With PBEsol+D3(BJ), we obtain for a neutral Se monovacancy (next to 1 Cd and 3 Mg) in magnesium cadmium zinc selenide (MgCd₂Zn₂Se₅) (#160) (calculated in a cell of 40 atoms) a calculated largest gap near E_F of 0.904 eV and a calculated highest occupied to lowest unoccupied eigenvalue gap of 0.904 eV. Calculations on a neutral H interstitial in tantalum molybdenum nitride (Ta₅MoN₆) (#157) (calculated in a cell of 36 atoms) with r2SCAN+SOC yield a DOS within ~0.4 eV of E_F of 0.330 states/eV per atom. Calculations on the (110) surface of potassium sodium antimonide (KNa₂Sb) (#225) (t_film = 10.9 Å) with LDA (VWN) (remark: doubtful: it includes the strain energy of another functional's geometry) yield a surface formation energy of 0.42 J m-2. Calculations on Au4Al3 (I4/mmm) with r2SCAN yield a unit-cell parameter a of 3.471 Å and a unit-cell edge length c of 19.12 Å. Calculations on neutral antisite Se on the S sublattice (site 4 of 5) in a sheet of Sn₄GeS₅Se₅ (calculated in a cell of 30 atoms) with PBEsol (remark: doubtful) yield an E_vac − E_VBM of 6.16 eV. Calculations on a neutral Ge-on-Si antisite in Zr2Cu2GeSiP2 (P-4m2) (32-atom cell) with r2SCAN yield an average outward displacement of the defect's nearest neighbors of 0.022 Å and a maximum change in position of a host atom of 0.031 Å. Calculations on a neutral Au monovacancy (next to 2 Sb and 4 Sn) in gold tin antimonide (Au₃SnSb₂) (#139) (calculated in a cell of 30 atoms) with PBEsol yield a DOS within ~0.4 eV of E_F of 0.453 states/eV per atom. Calculations on a neutral La vacancy (10-fold site) in La3Pt2 (R-3) (30-atom cell) with r2SCAN (remark: doubtful: a label or description may not fit the structure that was computed) yield a DOS within ~0.4 eV of E_F of 0.858 states/eV per atom. With PBEsol, we obtain for a neutral Nb monovacancy (12-fold site) in niobium iron arsenide (Nb₆FeAs₂) (#157) (pure-element reservoirs, 27-atom supercell) a formation enthalpy of 2.30 eV. With MS1, we obtain for a (112̄0) thin film of BaGeAs (around 9 Å in thickness) an E_vac − E_F of 3.10 eV. Calculations on Cs2CaI4 (I4/mmm) with PBEsol yield a lowest optical phonon frequency at Γ (imaginary shown as negative) of 13.28 1/cm. Calculations on vanadium substituting for Ta in tantalum rhodium silicide (TaRhSi) (#62) (1/8 substitution) with r2SCAN+SOC (remark: doubtful: the average over energy may be far from the value at the Fermi level itself, and can even change the other way) yield a DOS within ~0.4 eV of E_F of 0.349 states/eV per atom. Calculations on Se substituting for I in Li₃ClI₂ (#44) (1/10 substitution) with MACE-MPA-0 (machine-learned potential) yield a substitution energy of 1.39 eV. Calculations on Hf₄Co₂Ni₂Si₅Ge₃ (#8) with r2SCAN yield a crystal density of 9.443 g/cm^3, a mean nearest-neighbour (NN) spacing of 2.426 Å, a unit-cell parameter a of 10.63 Å, a b-axis length of 7.656 Å, a unit-cell edge length c of 6.277 Å and a conventional unit-cell parameter β of 115.9 °. Calculations on Ti₅VC₃N₃ (#6) with r2SCAN yield a unit-cell parameter a of 4.251 Å, a b-axis length of 4.240 Å and a unit-cell edge length c of 6.746 Å. With LDA, we obtain for Zn substituting for In (next to 5 Ca, 3 In, 3 Pt and 1 Sn) in Ca-Pt-In-Sn compound Ca₂Pt₂In₃Sn (#8) (doped with 8.33% zinc) a DOS within ~0.4 eV of E_F of 0.382 states/eV per atom. With r2SCAN, we obtain for the (010) surface of calcium gallium germanide (Ca₃Ga₂Ge₄) (#12) (t_film = 4.1 Å) a surface formation energy of 0.89 J m-2. Calculations on the (010) surface of Hf3Ni2Zn9 (Immm) (9.1 Å film) with r2SCAN yield a mean nearest-neighbour (NN) spacing of 2.530 Å, a film thickness (nucleus to nucleus) of 8.438 Å and a minimum nearest-neighbour distance of 2.449 Å. In the lab, RbHg (phase not stated) shows a band gap of 0 eV (a metal, no gap). Calculations on the Rb-Hg compound RbHg (#2) with HSE12s+SOC yield a calculated E_gap of 0.00 eV. Calculations on the (112̄0) surface of Ca-Ru-Ga compound CaRuGa₂ (#166) (t_film = 10.5 Å) with WC (remark: doubtful: it includes the strain energy of another functional's geometry) yield a surface formation energy of 1.37 J m-2. Calculations on lanthanum scandium tantalum oxide (LaScTa₂O₈) (#3) with HSE06 yield an excess enthalpy over a mechanical mixture of P2/c LaTaO₄ and P2/c ScTaO₄ of 51.27 meV/atom. With r2SCAN+D3(BJ), we obtain for a neutral Zr monovacancy (site 1 of 3) in zirconium silicide (Zr₁₀Si₇) (#162) (calculated in a cell of 34 atoms) a DOS within ~0.4 eV of E_F of 0.550 states/eV per atom. With TASK, we obtain for P substituting for O (site 2 of 3) in CsLi2H3O3 (P21/m) (16.7% P) a calculated largest gap near E_F of 3.087 eV and a calculated highest occupied to lowest unoccupied eigenvalue gap of 1.214 eV. With r2SCAN, we obtain for the Mo-Fe-Ir compound MoFeIr₆ (#123) (remark: not the ground state) a unit-cell parameter a of 3.843 Å and a unit-cell edge length c of 7.664 Å.